Task: estimate the TASK on r²SCAN+rVV10 geometries result for (001)-oriented polar orthorhombic ZrO2 (space group Pca2_1) between short-circuited titanium-terminated TiN(111) electrodes (8 cation planes thick, rock-salt TiN strained to fit the film, abrupt single-domain model, polarization counted from cubic fluorite, with 1 O added for each outermost cation at its top interface) (remark: not checked against measurements; such voltages were far off in lab checks, mostly with the wrong sign).
Answer: built-in voltage (top electron barrier minus bottom, at zero displacement field) 0.64 V

Q: What does PBEsol on r²SCAN+rVV10 geometries give for a shorted capacitor of tetragonal (P4mm) PbTiO3 (001) between RuO2-ended SrRuO3(001) electrodes (17 cation planes thick, ending in PbO, cubic perovskite SrRuO3 strained to fit the film, abrupt single-domain model, with Ca in place of all the outermost cations at its top interface) (remark: not checked against measurements; sensitive to spin; a band edge is near the Fermi level in r2SCAN+rVV10, so carriers may spill into the film; such voltages were far off in lab checks, mostly with the wrong sign)?
A: The built-in voltage (top electron barrier minus bottom, at zero displacement field) is 0.07 V.

Task: estimate the r²SCAN+rVV10 result for a metal–ferroelectric–metal stack (P4mm PbZr0.5Ti0.5O3 (001) film, NiAl (001) electrodes with Ni termination, short-circuited) (16 cation planes thick, ending in (Zr,Ti)O2 below and PbO above, ordered alloy, CsCl-type NiAl strained to fit the film, abrupt single-domain model) (remark: not checked against measurements; carriers spilled into the film in r2SCAN+rVV10, so barriers and fields reflect a pinned band edge, not the interface; such voltages were far off in lab checks, mostly with the wrong sign).
Answer: built-in voltage (top electron barrier minus bottom, at zero displacement field) 0.66 V

Q: What does RPBE on r²SCAN+rVV10 geometries give for a shorted capacitor of wurtzite Al0.67Sc0.33N (0001) between Ti-ended TiN(111) electrodes (8 cation planes thick, ordered alloy with zigzag chains of the rarer cation, rock-salt TiN strained to fit the film, abrupt single-domain model, with Mo in place of the metal of the electrode's first plane at its top interface) (remark: not checked against measurements; the electrode is strained by up to 5.6%; an electrode reconstructed; such voltages were far off in lab checks, mostly with the wrong sign)?
A: The built-in voltage (top electron barrier minus bottom, at zero displacement field) is 0.07 V.

Q: What does TASK on r²SCAN+rVV10 geometries give for a shorted capacitor of wurtzite Al0.67Sc0.33N (0001) between Mo(110) electrodes (8 cation planes thick, ordered alloy with zigzag chains of the rarer cation, bcc Mo strained to fit the film, abrupt single-domain model, with 1/3 N removed and 1/3 O added for each outermost cation at its top interface) (remark: not checked against measurements; such voltages were far off in lab checks, mostly with the wrong sign)?
A: The built-in voltage (top electron barrier minus bottom, at zero displacement field) is -0.29 V.

Task: estimate the PBEsol on r²SCAN+rVV10 geometries result for an MFM capacitor at V = 0 (film: Pca21 HfO2 (001), both electrodes: Mo (110)) (8 cation planes thick, bcc Mo strained to fit the film, abrupt single-domain model, polarization counted from cubic fluorite, with 1/2 O removed for each outermost cation at its top interface) (remark: not checked against measurements; such voltages were far off in lab checks, mostly with the wrong sign).
Answer: built-in voltage (top electron barrier minus bottom, at zero displacement field) -0.70 V

Q: What does TASK on r²SCAN+rVV10 geometries give for FE Hf0.5Zr0.5O2(111) (Pca2_1) between (111)-oriented rhodium plates with no voltage across them (6 cation planes thick, ordered alloy, fcc Rh strained to fit the film, abrupt single-domain model, polarization counted from cubic fluorite, with 1/2 O removed and 1/2 F added for each outermost cation at its top interface) (remark: not checked against measurements; such voltages were far off in lab checks, mostly with the wrong sign)?
A: The built-in voltage (top electron barrier minus bottom, at zero displacement field) is -0.24 V.

Task: estimate the PBEsol on r²SCAN+rVV10 geometries result for an MFM capacitor at V = 0 (film: Pca21 HfO2 (001), both electrodes: W (110)) (8 cation planes thick, bcc W strained to fit the film, abrupt single-domain model, polarization counted from cubic fluorite, with 1/2 N added for each outermost cation at its top interface) (remark: not checked against measurements; such voltages were far off in lab checks, mostly with the wrong sign).
Answer: built-in voltage (top electron barrier minus bottom, at zero displacement field) -0.09 V